Simulation summary

Q: What does r2SCAN meta-GGA give for AuSnAs (P3m1, No. 156)?
A: The lattice parameter a is 3.952 Å and the lattice parameter c is 4.816 Å.

Q: What does r2SCAN meta-GGA give for P substituting for Te (6-fold site) in a sheet of VTe5 (1 in 30)?
A: The lattice parameter a is 3.917 Å, the b-axis lattice constant is 13.44 Å, the height difference Δz between the highest and lowest atoms is 5.271 Å, the mean dopant–neighbour distance over the 6 closest atoms is 2.796 Å and the relative change in area per atom is -1.913 %.